## Pca2_1 ZrO2 (111) slab in vacuum (6 cation layers), polar axis c, with 1 × (OH⁻ added on the positive face and H⁺ added on the negative face), doped with 2 N for O and 1 O vacancy per 46 Å² cell, dopants in the outermost cation layer at the polarization's positive face
one-shot HSE06 on r2SCAN+rVV10 orbitals and geometries results
remark: not checked against measurements; includes a lasting rearrangement of the host
dopant solution energy referenced to NH3 (taken up) and H2O (released): 1.855 eV per N

## vacuum-separated Hf0.5Zr0.5O2 (001) slab containing 6 cation planes and constructed from the antipolar orthorhombic structure (space group Pbca), indexed on a 10.0 × 5.2 × 5.1 Å cell, Hf and Zr in alternate planes, bare, doped with 2 N for O and 1 O vacancy per 53 Å² cell, dopants in the second cation layer
LDA on r2SCAN+rVV10 geometries results
remark: not checked against measurements; includes a lasting rearrangement of the host; includes a move of the O vacancy to the surface
dopant solution energy referenced to NH3 (taken up) and H2O (released): 2.650 eV per N
doping-induced shift of the dopant-side vacuum level relative to the far-side vacuum level: 0.53 eV